r²SCAN, of the electrons alone run on ZnB2Se4 (I-4) finished: refractive index = 2.679, n_max − n_min = 0.024
r²SCAN, of the electrons alone run on MgSb2O6 (P4_2/mnm, #136) finished: refractive index = 1.956, n_max − n_min = 0.080; vs lab value: refractive index = 1.885 (bystromite, at 589 nm)
r²SCAN, of the electrons alone, at long wavelengths run on YSr2SbO6 (Fm-3m, #225) finished: refractive index = 1.920, n_max − n_min = 0.000
r²SCAN, of the electrons alone, at long wavelengths run on TaKF6 (P4_2/mcm, #132) finished: refractive index = 1.414, n_max − n_min = 0.006
r²SCAN, of the electrons alone, at long wavelengths run on IrKS2 (R-3m, #166) finished: refractive index = 2.800, n_max − n_min = 0.941
PBEsol, of the electrons alone, at long wavelengths run on Li2NaBN2 (I4/mmm, #139) finished: refractive index = 1.863, n_max − n_min = 0.252
r²SCAN, of the electrons alone, at long wavelengths run on GaTeCl (Pnnm) finished: refractive index = 2.364, n_max − n_min = 0.517
r²SCAN, of the electrons alone, at long wavelengths run on LuBF6 (Pca2_1, #29) finished: refractive index = 1.428, n_max − n_min = 0.031
r²SCAN, of the electrons alone, at long wavelengths run on VNa3O4 (R3c, #161) finished: refractive index = 1.679, n_max − n_min = 0.012
r²SCAN, of the electrons alone run on WSI (F-43m) finished: refractive index = 2.858, n_max − n_min = 0.000
r²SCAN, of the electrons alone, at long wavelengths run on Tl2Te3 (Pnma, #62) finished: refractive index = 4.075, n_max − n_min = 1.442
r²SCAN, of the electrons alone, at long wavelengths run on PaBiO4 (P4/mmm, #123) finished: refractive index = 2.530, n_max − n_min = 0.088
r²SCAN, of the electrons alone, at long wavelengths run on Ti3ThNa2O9 (P-3c1, #165) finished: refractive index = 2.376, n_max − n_min = 0.055
r²SCAN, of the electrons alone, at long wavelengths run on Na3PO4 (P213) finished: refractive index = 1.512, n_max − n_min = 0.000; vs lab value: Na3PO4 (P-421c): refractive index = 1.508 (at 589 nm, greatest principal value)
r²SCAN, of the electrons alone, at long wavelengths run on Sr2MgWO6 (I4/m) finished: refractive index = 2.013, n_max − n_min = 0.011
r²SCAN, of the electrons alone, at long wavelengths run on HfCs2F6 (P-3m1, #164) finished: refractive index = 1.495, n_max − n_min = 0.023